PBEsol ΔSCF on r2SCAN+rVV10 geometries gives a C atom (in C9H17N2Zr; bonded to H, 2 C and Zr; one of 5 alike) of the adsorbed product of the step O-H* + ZrCp(NMe2)3 → O-Zr(C5H5)(NMe2)2* + HNMe2 on hydroxylated α-Al2O3(0001), with 15.3 bridging OH per nm² (coverage 0.73 per nm²) (remark: its lab check passed, but had no case like this; the product may have lower forms) a C 1s binding energy (referenced to the vacuum level of the adsorbate-free surface, calibrated to one measured line) of 288.31 eV.
ωB97M(2)//PBE0-D3(BJ) predicts that the gas-phase reaction NiCp2 + H2 → NiCpH + CpH (remark: not checked against measurements; oxidative addition wasn't searched) has a one-step barrier height in enthalpy at 298 K with respect to the free reactants of 189.9 kJ mol⁻¹.
ωB97M-V//ωB97X-D3(BJ) gives gaseous Ni(CNMe) (name: (methyl isocyanide)nickel) an energy change of the cation on relaxation from the neutral geometry of -0.28 eV.
r2SCAN gives O vacancy with 2 added H atoms near the amorphous Al2O3/amorphous InGaZn4O7 interface (0.1 Å from interface 1 on the amorphous Al2O3 side) (remark: one site in one model; a nearby site is lower; a lower state of another sort isn't counted; a lower structure may be missing; the passivant doesn't stay bonded at the defect; not checked against measurements) a passivation reaction energy referenced to H2 molecules, with the Fermi level at mid-gap of amorphous InGaZn4O7 (negative = exothermic) of -1.10 eV.
transition-state theory with Eckart tunneling on ωB97M-V//ωB97X-D3(BJ) predicts that the gas-phase reaction RuCp2 + SiH(OSiH3)3 → RuHCp + Si(OSiH3)3(cyclo[CHCHCHCHCH]) (second reactant: a molecular model of a hydride; surface modeled: silica) (remark: not checked against measurements; in ωB97M-V at 300 °C it's limited by the products' separation, so only an upper bound) has a common logarithm of the high-pressure limiting rate coefficient in cm³ molecule⁻¹ s⁻¹ at 100 °C of -53.2, a common logarithm of the high-pressure limiting rate coefficient in cm³ molecule⁻¹ s⁻¹ at 200 °C of -43.5, a common logarithm of the high-pressure limiting rate coefficient in cm³ molecule⁻¹ s⁻¹ at 300 °C of -37.1 and a common logarithm of the high-pressure limiting rate coefficient in cm³ molecule⁻¹ s⁻¹ at 400 °C of -32.7.
transition-state theory on r2SCAN+rVV10 (no better than guessing on published processes) gives the initial uptake of bis(tert-butylimido)bis(dimethylamido)molybdenum after the inhibitor acetic acid (100 Pa; a layer with a one-molecule gap in each cell wherever it stays) on bare TiN(100) vs. amorphous SiO2 (4.1 OH nm⁻²) (at 10 Pa precursor) (remark: this method missed its lab check on sticking probabilities; first steps on ideal surfaces, not a film's selectivity; one patch of a glass that a learned potential made; the slab has a lower form; this approach missed its lab check on selectivity; uptake on SiO2 is rough; uptake on TiN(100) may be too low) a log10 of the uptake rate ratio, TiN(100) versus SiO2, 150 °C of -23.7.
r2SCAN predicts that an O atom (bonded to 3 In and 1 Ga; 3.92 Å from the defect) at interstitial H (charge +1; as a hydroxyl; nearest metals Zn at 2.3 Å, Ga at 2.5 Å, Zn at 2.6 Å, Ga at 2.7 Å and Zn at 3.4 Å) in amorphous form of InGaZnO4 (remark: not checked against measurements; a learned potential made the glass; without the cell's charged background, about 0.2 eV higher per unit of positive charge; with the core hole its sign may differ) has an initial-state contribution to the O 1s binding energy shift from the average over O atoms in the defect-free film of 0.06 eV and a defect-induced initial-state shift in the O 1s binding energy of the same atom of 0.12 eV.
ωB97M-V/SMD//B3LYP-D4 predicts that the first transition state in the aqueous cleavage of the Si-N bond of SiH-NH at a corner of the cage Si4(NH)6, whose other corners bear H (a cluster model of silicon nitride) by F⁻ (3 further explicit waters, etchant at 1 mol/L, associative path; at this point: Si-F forms) has a Wiberg bond index of the Si–N bond to the leaving group of 0.73, an IAO charge on the central Si atom of 1.46 e, a charge of the departing N atom in the intrinsic atomic orbital basis of -1.17 e and a Si-F Wiberg bond order (forming bond) of 0.14.
r2SCAN predicts that Mo_Ir at the (111) intrinsic stacking fault in iridium (Ir) [Fm-3m, cubic] has a Q_Bader(Mo), site nearest the fault plane of 1.22 e, a d_min(Mo–X) at the site nearest the fault plane, X = any neighboring atom of 2.698 angstrom, a molybdenum Bader net charge away from the fault (bulk-like site) of 1.22 e, a distance between Mo and its closest neighboring atom, far from the fault of 2.702 angstrom and a relaxation volume at a bulk-like site far from the fault plane of 0.9 Å³.
rev-vdW-DF2 predicts that the reaction Ti(N(CH3)2)4(g) + 2 SiH2I2(g) → TiSi2(s) + 4 CH3NCH2(g) + 2 H2(g) + 4 HI(g) (remark: this method missed its lab check, putting depositions too far uphill) has an E_elec(products) − E_elec(reactants) of 7.21 eV, a thermodynamic driving force as ΔG of reaction at 200 °C, each gas at 1 bar of 1.93 eV, a thermodynamic driving force as ΔG of reaction at 300 °C, each gas at 1 bar of 1.00 eV and a thermodynamic driving force as ΔG of reaction at 400 °C, each gas at 1 bar of 0.07 eV.
PBEsol gives polar o-ZrO2 with 6.25% of the cations replaced by Sc and 1.56% of the O sites left vacant as compensation (fully relaxed, one Zr30Sc2O63 SQS, uniform switching through the tetragonal P4_2/nmc structure) (remark: not checked against measurements) a switching barrier Eb of 29.6 meV per formula unit, a ΔE between final and initial polarization states, E_final − E_initial, with dopants kept on their original sites of 4.2 meV per formula unit and a switched charge density along c divided by two (Ps) of 50.3 μC/cm².
r2SCAN+rVV10//rev-vdW-DF2 predicts that Ti(CH3NCH2)(N(CH3)2)3 adsorbed on Al-terminated γ-TiAl(110) (remark: the same calculation in rev-vdW-DF2 missed its lab check; the slab's lower magnetic state isn't used) has a formation energy relative to Ti(s), CH4(g), NH3(g) and H2(g) of 5.10 eV.
HISS gives an O vacancy with added NH near the interface of amorphous HfO2 on amorphous In2O3 (1.3 Å from interface 1 on the amorphous In2O3 side) (remark: one site in one model; a nearby site is lower; a lower state of another sort isn't counted; a lower structure may be missing; its depth differs with its charge; not checked against measurements) an energy released on binding a free NH radical (positive if bound), charge +2 throughout of 1.27 eV.
r2SCAN+rVV10 predicts that the band of the rock of CH3 bonded to Si (mixed with the antisymmetric Si-C stretch of CH3 bonded to Si; motion of the slab's own bonds; the 3rd highest in wavenumber of 3 such; 3 modes per cell) at the reacting site after the step O-H* + SiMe3Cl → O-SiMe3* + HCl on amorphous SiO2 with 4.1 OH per nm² (1.5 nm² cell) (remark: such values missed their lab check in r2SCAN+rVV10; one small patch, and a learned potential made the glass; the product may have lower forms; less sure, as it couples to atoms that were held) has a minimum harmonic wavenumber among the band's modes of 658 cm-1, an ω_harm (highest mode of the band) of 692 cm-1, a band position in the harmonic approximation with the electric vector perpendicular to the surface of 687 cm-1 and a harmonic vibrational frequency (E ∥ surface) of 668 cm-1.
r2SCAN predicts that the O vacancy (V_O) in hexagonal lanthanum(III) oxide [P-3m1, trigonal] (net charge 0, on the oxygen lattice site with 6 O–La bonds of 2.73 Å) (remark: such values missed their lab check, which had only other elements) has a La 3d binding-energy shift from the defect-free crystal in the initial-state approximation (average of 6 atoms 2.8 Å from the defect center) of -0.11 eV.
transition-state theory on optB88-vdW//r2SCAN+rVV10 gives the reaction C6H5S* + H2O → PhSH + OH* at a full inhibitor layer of benzenethiol (bound by PhSH + OH* → C6H5S* + H2O; 4.2 per nm²) on amorphous HfO2 with 6.7 OH/nm² (1.19 nm² periodic slab, gas held at 10 Pa) (remark: r2SCAN+rVV10 missed its lab check on layers' densities and losses; a higher saddle may lie on the way; an unconfirmed saddle; one patch of a glass that a learned potential made; the top comes before the co-reactant splits; with estimated vibrations) an Arrhenius parameter Ea for the rate constant from the adsorbed state at 250 °C of 1.34 eV, a log10 of the surface reaction rate constant relative to the adsorbed state, k in s⁻¹, T = 250 °C of 2.3, a log10 kr (reverse reaction, kr in s⁻¹) at 250 °C of 3.1 and a log10 of the reactive sticking coefficient at 250 °C of -5.1.